crystal, space group, case, theory, remark, result
Ta₂ScLuO₈, P2, -, LMBJ, doubtful, directionally averaged hole effective mass (harmonic mean) 2.563 mₑ
CdMg₂S₃, Fdd2, -, hybrid DFT (HSE06), -, theoretical minimum direct energy gap 3.567 eV
AgPd₃Se₆, R3, -, DFT (r2SCAN), -, cell length a 6.554 angstrom; cell length c 16.96 angstrom
V₂BaF₆, P-31m, "point defect Va_{F} (q = 0), 27-atom host supercell, chemical potentials taken from the elemental phases", DFT-PBEsol, not the ground state, formation energy 5.63 eV
GaAl₃In₄S₆Se₂, -, 2D sheet, DFT (r2SCAN), -, average electron effective mass 0.34 mₑ
WNbTa₄P₆, Imm2, "point defect v_{P} (q = 0) (next to 1 Nb and 5 Ta), 36-site supercell", rev-vdW-DF2, -, density of states within about 0.4 eV of the Fermi energy 0.359 states/eV per atom
Fr2AsCl5, I4mm, "S substituting for Cl (site 2 of 2), 1 in 20", DFT-PBEsol, -, substitution energy E_sub 2.42 eV
Pd₂GdSi, Pnma, -, hybrid DFT (HSE06), -, theoretical VBM–CBM gap 0.00 eV
IrZrBa (100), P4/nmm, 9.3 Å thick film, DFT (LDA), -, theoretical VBM–CBM gap 0.00 eV
Cu₃Au₂, R-3m, -, EAM (force field), -, cell volume per atom 14.8 Å^3/atom
WInTl₂O₃F₃, R3, -, hybrid DFT (HSE06), -, 50th-percentile optical transition energy 7.391 eV
Cu₃P₂O₈, R3, -, PBEsol+DMFT, not the ground state, maximum long-time d-shell magnetic moment in the paramagnetic phase 0.904 μ_B; highest instantaneous on-site magnetic moment of the d electrons 0.957 μ_B
Sn₂ZrSc₃N₂, P3m1, "point defect Mo_{Zr}, substituted fraction x = 1/4", hybrid DFT (HSE06), -, density of states within about 0.4 eV of the Fermi energy 0.310 states/eV per atom
Ca2AlO4, I4/mmm, "Cd substituting for Al, 1 in 5", r2SCAN+SOC, -, substitution energy E_sub 7.83 eV
Ta5Nb3C8, P4/mmm, "Hf substituting for Ta (site 2 of 2), 1 in 10", PET-MAD-S 1.6 (machine-learned potential), -, substitution energy E_sub -0.88 eV
GaCs₃F₆, R-3, -, DFT (LDA), -, theoretical max. energy gap near EF 5.651 eV; theoretical energy of the lowest unoccupied state relative to the highest occupied state 5.651 eV
ZnLiRbO₂, C2/m, -, DFT (LDA), -, theoretical max. energy gap near EF 2.107 eV; theoretical energy of the lowest unoccupied state relative to the highest occupied state 2.107 eV
Co₈B₃C, C2/m, -, DFT-PBEsol, -, density of states within about 0.4 eV of the Fermi energy 1.106 states/eV per atom; frequency of the highest optical mode at Γ in the computed cell 761.1 cm^-1
U₃CeB₃C₅, Pmm2, -, DFT (r2SCAN), doubtful: the cell and its end members may not have kept one structure, enthalpy of mixing ΔH_mix from the Pmm2 end members U₄B₃C₅ and Ce₄B₃C₅ 8.766 meV atom⁻¹
Ag₂N₂C₂SO, Pm, -, HSE12, -, average electron effective mass 0.69 mₑ
NaCl-type SnSe, -, "point defect Li_{Sn}, substituted fraction x = 1/16", DFT (r2SCAN), doubtful, substitution energy E_sub -1.66 eV
VTiCSi, Pmm2, "neutral vanadium-on-Ti antisite (12-fold site), 32-atom host supercell, chemical potentials taken from the elemental phases", PET-OMAD-S (machine-learned potential), -, formation energy 0.38 eV
Sr₂GeAsSb (100), P-1, 13.5 Å thick film, r2SCAN+D3(BJ)-ATM, -, surface energy σ 0.61 J m-2
MgCu2, P63/mmc, "(10-10) surface, 8.5 Å film", hybrid DFT (HSE06), -, work function Φ 3.63 eV
Ca₂GeTe₃, Immm, -, MACE-MPA-0 (machine-learned potential), -, K0 42 GPa
GaInSTe, P-6m2, "point defect As_{Te}, substituted fraction x = 1/8", rVV10, -, substitution energy E_sub 0.62 eV
CoNiCu2, R3m, "(11-20) surface, 5.0 Å film", HISS, -, magnetic moment 0.71 μB per atom
Al2VO5, Cmcm, "(010) surface, 9.3 Å film", r2SCAN+D3(BJ)-ATM, -, magnetic moment 0.12 μB per atom
monoclinic wolframite-type WCuO₄ (010), -, 5.5 Å thick film, hybrid DFT (HSE06), not the ground state, conduction band minimum below the vacuum level 5.49 eV
Zn₅CdS₃Se₃, R3, "point defect v_{Zn} (q = 0) (site 2 of 3), 24-site supercell", DFT-PBEsol, doubtful, net spin magnetisation per cell 0.296 μ_B; maximum site-projected spin moment 0.061 μ_B
SnAg₄Se₅ (001), I4/m, 10.9 Å thick film, DFT (LDA), -, density of states within about 0.2 eV of the Fermi energy 0.432 states/eV per atom
SnFe₃, -, "(10-10)-oriented film, roughly 9 Å in thickness, outermost Sn sites occupied by Ga", hybrid DFT (HSE06), doubtful, work function Φ 4.44 eV